Computed values

At the phonons alone in r2SCAN, at 300 K level, ScNiGa<sub>2</sub> (space group Cmcm) shows an electronic mean free path ℓ at room temperature calculated with r²SCAN of 8.5 nm.
At the DFT-r2SCAN level, Lu<sub>3</sub>HfPt<sub>4</sub>Sn<sub>4</sub> (space group P-62m) shows a V/N of 20.6 Å³ per atom.